Calculated properties

* Fe2CoPd2Ni3 [#25]: DFT (PBE) magnetic moment per atom 1.29 μB/atom
* Al2PAs [#156]: DFT (PBEsol) atomic volume 21.6 Å^3/atom
* ZnGeN2 [#166], +0.5% biaxial strain parallel to (10-10): PET-OMAD-S (machine-learned potential) lowest Γ-point phonon frequency excluding acoustic modes (imaginary reported as negative) 88.40 1/cm
* AlBP2 [#187]: PBE+D3(BJ) average DOS within approximately ±0.4 eV of the Fermi level 0.327 states/eV per atom